Calculated properties

Task: estimate the RPBE result for the (110) surface of RuCoSi2 [P4/mmm] (6.1 Å film) (remark: doubtful: it includes the strain energy of another functional's geometry).
Answer: γ_surf 1.03 J m-2

Task: estimate the HSE06 result for Al3P2As [P3m1].
Answer: calculated band-gap energy 2.04 eV

Task: estimate the PBE result for SbAs7 [Pm] (remark: doubtful).
Answer: D(E) averaged from about 0.4 eV below to about 0.4 eV above EF 0.136 states/eV per atom

Task: estimate the PBE result for a (110) thin film of InSb (about 9 Å thick, with N for the outermost Sb).
Answer: vacuum work function 4.55 eV

Task: estimate the PBE+D3(BJ) result for an isolated sheet of HfZrSeS5 [Pm] (2 layers) (remark: doubtful).
Answer: EA 4.90 eV

Task: estimate the rSCAN result for the (001) face of B20 CoSi (4.4 Å film).
Answer: vacuum work function 4.74 eV
In experiments on CoSi (P213), the work function is 4.87 eV (polycrystal).

Q: What does PBE give for a neutral Mg vacancy (next to 2 Au and 10 Mg) in Mg5Au [R32] (24-atom cell, Mg-rich)?
A: The formation energy is 0.69 eV.

Q: What does PBEsol give for the (111) face of L12 FeNi3 (8.1 Å film)?
A: The mean NN distance is 2.414 Å, the geometric slab thickness excluding atomic radii is 5.972 Å and the closest atom–atom distance is 2.391 Å.

Q: What does HSE06 give for the (010) face of AlBN2 [Pmc2_1] (20.1 Å film)?
A: The calculated band-gap energy is 3.31 eV.

Task: estimate the PBE result for a silicon dopant on a phosphorus site (Si_P) in high-temperature tetragonal NbPO5 (1 in 4) (remark: doubtful: the moment doesn't fit the electron count, so bands are partly filled on this k-mesh).
Answer: calculated largest Eg near the Fermi energy 3.344 eV and calculated energy gap between occupied and unoccupied states 0.000 eV

Q: What does r²SCAN give for a (100) thin film of PaSb2 (about 9 Å thick, with As for the outermost Sb)?
A: The EA is 4.17 eV.

Q: What does PBEsol give for LiAg2 [P2/m]?
A: The D(E) averaged from about 0.2 eV below to about 0.2 eV above EF is 0.275 states/eV per atom, the modulus of rigidity (Hill average) is 25.85 GPa and the Hill Young's modulus EH is 68.80 GPa.

Task: estimate the r²SCAN+rVV10 result for the (0001) face of SnO2 [P3_221] (10.6 Å film) (remark: doubtful: it includes the strain energy of another functional's geometry).
Answer: γ_surf 0.56 J m-2

Task: estimate the r²SCAN result for ScGaAlN3 [P3m1].
Answer: calculated band-gap energy 2.98 eV

Task: estimate the EAM (force field) result for the (111) face of PtAg3 [Pm-3m] (6.9 Å film).
Answer: γ_surf 1.25 J m-2

Task: estimate the HSE06 result for an isolated sheet of HfPtS4 [P2/m] (2 layers) (remark: doubtful: the cells may differ in a second way, such as a distortion that only some of them made, so their differences needn't come from the stated change).
Answer: calculated band-gap energy 1.72 eV

Q: What does PBEsol give for Bi substituting for Pb in tetragonal PbTiO3 [P4mm] (1 in 6)?
A: The substitution energy E_sub is 1.04 eV.

Task: estimate the HSE06@PBE result for ordered K0.5Na0.5F [R-3m].
Answer: calculated minimum direct energy gap 8.349 eV

Task: estimate the PET-MAD-S 1.6 (machine-learned potential) result for the (11-20) surface of PbCdSSe [R3m] (6.3 Å film).
Answer: γ_surf 0.37 J m-2

Q: What does SevenNet-0 (machine-learned potential) give for GeTiO3 [R-3]?
A: The V/N is 15.0 Å3/atom.

Task: estimate the PBEsol result for the (110) surface of tetragonal CrB [I41/amd] (5.1 Å film) (remark: doubtful).
Answer: γ_surf 3.37 J m-2

Task: estimate the PBEsol result for the (010) surface of LiBi2 [Cmcm] (15.3 Å film).
Answer: mean NN distance 3.128 Å, geometric slab thickness excluding atomic radii 13.06 Å and closest atom–atom distance 3.094 Å

Q: What does r²SCAN give for NaSb2 [Fd-3m] (remark: doubtful)?
A: The D(E) averaged from about 0.4 eV below to about 0.4 eV above EF is 0.222 states/eV per atom.

Q: What does LDA give for the (001) face of Hf2ZrC3 [Immm] (9.8 Å film)?
A: The vacuum work function is 3.78 eV.

Task: estimate the PBE result for the neutral phosphorus vacancy (V_P) (site 3 of 5) in ordered In0.6Al0.4P [Cm] (30-atom cell) (remark: doubtful: the moment doesn't fit the electron count, so bands are partly filled on this k-mesh).
Answer: net spin magnetization integrated over the cell 0.876 Bohr magnetons and max. atomic spin moment ms 0.053 Bohr magnetons

Task: estimate the PBE0@PBE result for the (010) face of In2Al2PAs3 [Cm] (6.2 Å film).
Answer: ionization potential 5.92 eV

Q: What does PBE give for Si substituting for Sb (next to 1 Cu and 3 Mg) in SrMgCuSb2 [P3m1] (1 in 12) (remark: doubtful: it includes the strain energy of another functional's geometry)?
A: The substitution energy E_sub is 1.38 eV.

Q: What does LDA give for the (0001) face of hexagonal close-packed Ge (7.5 Å film)?
A: The calculated band-gap energy is 0.00 eV.

Q: What does PBE give for the neutral indium vacancy (V_In) (next to 3 P and 1 Sb) in ordered InP0.5Sb0.5 [P3m1] (36-atom cell) (remark: doubtful)?
A: The net spin magnetization integrated over the cell is 0.370 Bohr magnetons and the max. atomic spin moment ms is 0.025 Bohr magnetons.

Q: What does AM05 give for a (001) thin film of NiH (about 7 Å thick, with Li for the outermost Ni)?
A: The D(E) averaged from about 0.2 eV below to about 0.2 eV above EF is 0.290 states/eV per atom.

Task: estimate the r²SCAN result for the (11-20) surface of SnSeTe [P3m1] (10.3 Å film).
Answer: D(E) averaged from about 0.2 eV below to about 0.2 eV above EF 0.388 states/eV per atom

Q: What does LDA give for an isolated sheet of CdCl2 [R-3m] (1 layer)?
A: The effective mass of electrons is 0.44 m0.